{"formula": "gas-phase ligand exchange MoCp2Cl2 + Si2H6 → MoHCp2Cl + SiH3SiH2Cl", "xc": "r2SCAN-D4//ωB97X-D3(BJ)", "remark": "not checked against measurements", "activation enthalpy at 298 K (from separated reactants, singlet path) [kJ/mol]": 128.0}
{"formula": "orthorhombic Ta2Bi2SrO9", "sg": "Cmc2_1", "case": "La-for-Bi substitution", "xc": "HSE", "distance from the La atom to its nearest neighbour, O (charge +4) [Å]": 2.33, "displacement of the La atom from the lattice site (charge +4) [Å]": 0.94, "distance from the La atom to its nearest neighbour, O (charge +2) [Å]": 2.39, "displacement of the La atom from the lattice site (charge +2) [Å]": 0.68, "distance from the La atom to its nearest neighbour, O (charge 0) [Å]": 2.38, "displacement of the La atom from the lattice site (charge 0) [Å]": 0.26}
{"formula": "alpha-quartz GeO2", "sg": "P3_121", "case": "H–Y complex (H_i–Y_Ge), charge 0, C1 symmetry, local vibrational mode: the 2nd highest of 4, a bend or wag of H across its bond to O", "xc": "PBEsol at r2SCAN's lattice", "harmonic wavenumber (72-site cell, one k-point) [cm-1]": 1153}
{"formula": "aluminum nitride AlN", "case": "Hf-for-Al substitution, charge -1, spin 1, about Cs symmetry, nucleus: Al with 4 N at 1.84 to 1.91 Å, 5.25 Å from the atom with the most spin", "xc": "HSE", "remark": "the ground state is unsure", "quadrupole coupling eQVzz/h of ²⁷Al [MHz]": -3.27, "field-gradient asymmetry η": 0.89, "net spin on the atom (in its Voronoi cell) [electrons]": 0.019, "net s spin on the atom (in its PAW sphere) [electrons]": 0.007, "net p spin on the atom (in its PAW sphere) [electrons]": 0.007, "net d spin on the atom (in its PAW sphere) [electrons]": 0.002}
{"formula": "transition state of the gas-phase ligand exchange Pt(CH3)2(cod) + SiH3N(CH3)2 → Pt(N(CH3)2)(CH3)(cod) + SiH3CH3", "case": "singlet path; cod: 1,5-cyclooctadiene", "xc": "ωB97X-D3(BJ)", "magnitude of the imaginary frequency [cm-1]": 142, "total Hirshfeld charge on the first reactant's atoms [e]": 0.22}
{"formula": "Si", "case": "Cd at a substitutional site, N↑ − N↓ equivalent to 2 μB at q = 0 and 1 μB at q = -1", "xc": "HSE", "remark": "the spin is unsure; such values missed their lab check", "relaxation energy (charge 0, from the geometry of charge -1) [eV]": 0.11, "Huang Rhys factor (charge 0, from the geometry of charge -1)": 6.1, "effective phonon energy (charge 0, along the 0/-1 configuration coordinate) [meV]": 19, "relaxation energy (charge -1, from the geometry of charge 0) [eV]": 0.13, "Huang Rhys factor (charge -1, from the geometry of charge 0)": 6.2, "effective phonon energy (charge -1, along the 0/-1 configuration coordinate) [meV]": 22}
{"formula": "non-crystalline In-Ga oxide of metal composition In:Ga = 1:2", "case": "O atom (neighbours Ga at 1.95 Å (which has 5 O), Ga at 1.99 Å (5 O), In at 2.15 Å (5 O), In at 2.49 Å (5 O); 2.69 Å from the defect) at an O vacancy holding one H (charge +1; as H on metal; the missing O was bonded to 3 In and 1 Ga; nearest metals Ga at 1.9 Å, In at 2.1 Å, In at 2.3 Å, In at 2.7 Å and In at 3.6 Å)", "xc": "LAK on r2SCAN geometries", "remark": "such values missed their lab check; a learned potential made the glass; the sign means little, as η is near 1", "quadrupole coupling C_Q of ¹⁷O [MHz]": 2.32, "field-gradient asymmetry η": 0.92}
{"formula": "gaseous IrMeCl", "case": "name: chloro(methyl)iridium", "xc": "binary-encounter-Bethe (BEB) theory on G0W0 levels//ωB97X-D3(BJ)", "remark": "not checked against measurements; a ground state's spin is unsure", "total electron-impact ionization cross section at 10 eV [Å²]": 0.339, "total electron-impact ionization cross section at 12 eV [Å²]": 1.24, "total electron-impact ionization cross section at 15 eV [Å²]": 3.24, "total electron-impact ionization cross section at 20 eV [Å²]": 6.52, "total electron-impact ionization cross section at 30 eV [Å²]": 10.6, "total electron-impact ionization cross section at 50 eV [Å²]": 13.7}
{"formula": "non-crystalline In-Zn oxide of metal composition In:Zn = 1:3", "case": "Zn atom (bonded to 4 O; 2.71 Å from the defect) at an O vacancy (charge +2; the missing O was bonded to 1 In and 3 Zn; nearest metals Zn at 2.3 Å, In at 2.3 Å, Zn at 2.6 Å, Zn at 2.7 Å and Zn at 2.7 Å)", "xc": "LAK on r2SCAN geometries", "remark": "such values missed their lab check; a learned potential made the glass", "quadrupole coupling C_Q of ⁶⁷Zn [MHz]": 21.2}
{"formula": "gas-phase conversion of SiBr4 to SiBr3N(CH3)2 via protonolysis by HN(CH3)2 with release of HBr", "xc": "PBE0-D3(BJ)//ωB97X-D3(BJ)", "reaction enthalpy at 298 K [kJ/mol]": 6.0}
{"formula": "monoclinic ZrO2", "case": "F–F complex (F_i–F_O), charge +1, spin 1/2, on the O site with 3 Zr at a mean 2.09 Å, about C1 symmetry, nucleus: Zr with 6 O at 2.05 to 2.29 Å and 2 F at 2.25 to 2.30 Å, 2.29 Å from the atom with the most spin", "xc": "HSE", "remark": "the isotropic part is numerically unsure by about 3 MHz; the isotropic part lacks core polarization", "isotropic ⁹¹Zr hyperfine coupling a [MHz]": 6.67}
{"formula": "free-standing 1T-HfS2 monolayer with an B interstitial inside the layer", "xc": "HSE", "remark": "a charge is only barely stable; such values missed their lab check", "transition level above valence band (0/-1) [eV]": 2.07, "transition level below conduction band (0/-1) [eV]": 0.11, "transition level relative to the vacuum level (0/-1) [eV]": -4.99}
{"formula": "SiC", "sg": "F-43m", "case": "C vacancy at the C core of the 90° Shockley partial, Burgers vector 1/6⟨112⟩, line along ⟨110⟩, glide plane (111), core structure: glide set, with the double-period reconstruction, one defect per 12.3 Å of line", "xc": "r²SCAN", "remark": "not checked against measurements", "transition level above the bulk valence band (+2/+1, in the bulk) [eV]": 1.31, "transition level above the bulk valence band (+1/0, in the bulk) [eV]": 1.53}
{"formula": "Al(CH3)3Cl* → Al(CH3)3* + Cl* on Al/Cu-terminated θ-CuAl2(101)", "xc": "harmonic transition-state theory on rev-vdW-DF2", "remark": "this method missed its lab check on barriers; only an estimate, as no saddle converged", "log10 of the forward rate constant in s⁻¹ (200 °C)": 11.7, "log10 of the forward rate constant in s⁻¹ (300 °C)": 12.0, "log10 of the forward rate constant in s⁻¹ (400 °C)": 12.2, "log10 of the backward rate constant in s⁻¹ (300 °C, per site at unit coverages)": 9.9}
{"formula": "F on O's site in amorphous In-Ga-Zn oxide (In:Ga:Zn = 3:2:1)", "case": "at an O site originally bonded to Ga at 1.87 Å, Zn at 2.04 Å, Zn at 2.09 Å, In at 2.10 Å", "xc": "HSE06 (relaxed in HSE06)", "remark": "a learned potential made the glass; not checked against measurements; one site in one model; includes a lasting rearrangement of the glass", "Fermi level, counted upwards from the conduction band minimum, at which the ion takes two electrons and parts into a neutral O vacancy and a distant ion (charge +1) [eV]": 0.64}
{"formula": "LiNbO3-type TaLiO3", "case": "Hf-for-Li substitution", "xc": "HSE", "remark": "spin-orbit coupling matters here, and is left out; less sure for a partly filled d or f shell; the host's gap is unsure", "transition level below conduction band (+3/+2) [eV]": 0.26}
{"formula": "thermal MoSi2 ALD on Si-terminated hexagonal MoSi2(10-11) using a MoI4/SiH3CH3 pulse sequence", "case": "doses: 10 Pa for 2 s then 100 Pa for 10 s, with 5 s purges", "xc": "a mean-field microkinetic model on rev-vdW-DF2 (worse than guessing on published processes)", "remark": "this model missed its lab check; growth from the precursor alone may be false; saturation is unsure, as dense layers rebuild the surface; no growth of MoSi2, with solid MoC favoured; that may be false, as this functional puts deposition too far uphill; not yet steady", "net Mo growth per cycle (100 °C) [atoms/nm²]": 0.025, "net Si growth per cycle (100 °C) [atoms/nm²]": 0.00}
{"formula": "Ru(Me-amd)2(CO)2 adsorbed on Ru(10-15) precovered with 5.9 Al per nm²", "case": "1.69 nm² cell, Me-amd: N,N'-dimethylacetamidinate", "xc": "r2SCAN+rVV10//rev-vdW-DF2", "remark": "the same calculation in rev-vdW-DF2 missed its lab check on clean surfaces; an adsorbed state may be short-lived; the clean surface was searched harder than the layer; it binds differently on the clean surface", "change in adsorption energy from the clean surface (positive if weaker) [eV]": 1.72}
{"formula": "H-free amorphous silicon oxycarbide (9% C) with one extra Rh atom", "case": "-1 charge state, Fermi level at the middle of the gap, averaged over supercells using the most stable site in each", "xc": "DD-PBE0 on r2SCAN geometries", "remark": "not checked against measurements; the glass is a bond-switching model", "solution energy (against a free Rh atom) [eV]": -0.86}
{"formula": "FE Hf0.5Zr0.5O2(111) (Pca2_1) between (111)-oriented platinum plates with no voltage across them", "case": "6 cation planes thick, ordered alloy, fcc Pt strained to fit the film, abrupt single-domain model, polarization counted from cubic fluorite, with 1/2 O added and 1/2 H added for each outermost cation at its top interface, polarized away from the top interface", "xc": "PBEsol on r2SCAN+rVV10 geometries", "remark": "not checked against measurements; an electrode reconstructed; an electrode reconstructed in the reference capacitor; includes any change in the interface's reconstruction", "energy change from the stoichiometric interface (relative to O2 and H2 at 0 K, uncorrected) [eV per OH added]": -1.97}
{"formula": "the aqueous cleavage of the Si-O bond of Si(OH)3-OAs(OH)2 (a cluster model of arsenic-doped oxide) by H3PO4 with H3O⁺", "case": "3 further explicit waters, etchant at 1 mol/L, its parts already together, an alternative to the lowest path found, associative path", "xc": "ωB97M-V/C-PCM//B3LYP-D4", "remark": "this method missed its lab check; a structure keeps a stray imaginary mode", "Gibbs energy barrier at 25 °C (largest rise from the reactants or any minimum reached first) [kJ/mol]": 76.7}
{"formula": "zinc indium gallium oxide ZnInGaO4", "sg": "R3m", "case": "vanadium-for-Zn substitution, RTA at 300 K, ordered configuration, 1×10²⁰ cm⁻³ defects in the +1 charge state with 2 unpaired electrons each, without scattering by free carriers", "xc": "HSE06 (partly with r2SCAN force constants) + T-matrix and Boltzmann transport", "remark": "the same calculation in r2SCAN missed its lab check on dopants that give free carriers; the defect's scattering is probably a little low; leaves out scattering by the defect's spin or reorientation; the real, disordered material conducts heat much less well", "phonon frequency (below which 50% of the heat is carried) [THz]": 1.8, "phonon mean free path (below which 50% of the heat is carried) [nm]": 170}
{"formula": "monoclinic HfO2(-111) after fluorination to a coverage of 18.3 F/nm²", "case": "one impact of a neutral 50 eV Ar atom, perpendicular incidence, path missing F (1.8 Å above the top) by 1.88 Å and F (1.2 Å above the top) by 1.18 Å, slab temperature 0 K, depth origin at the host's highest atom, increasing downward", "xc": "r2SCAN molecular dynamics", "remark": "one trajectory, not a mean", "kinetic energy of the slab (at 30.8 fs) [eV]": 19.63, "kinetic energy of the slab (at 151.4 fs) [eV]": 13.61, "kinetic energy of the slab (at 271.1 fs) [eV]": 11.53, "kinetic energy of the slab (at 325.1 fs) [eV]": 11.40, "kinetic energy of the slab (at 397.1 fs) [eV]": 9.89, "kinetic energy of the slab (at 439.1 fs) [eV]": 9.84}
{"formula": "cubic Y2O3", "sg": "Ia-3", "case": "vacancy–Hf complex (Va_O–Hf_Y), charge -1, on the Y site with 6 O at 2.25 to 2.33 Å, atom: Hf with 5 O at 2.07 to 2.39 Å, part of the defect", "xc": "r2SCAN ΔSCF", "remark": "such values missed their lab check, which had only other elements; the frozen core may make Hf's shifts 10 to 20% too large", "core-level Hf 4f binding-energy shift (relative to Hf on Y's site at charge +1) [eV]": -1.95, "initial-state part of the Hf 4f shift (relative to Hf on Y's site at charge +1) [eV]": -1.20, "final-state (screening) part of the Hf 4f shift (relative to Hf on Y's site at charge +1) [eV]": -0.75}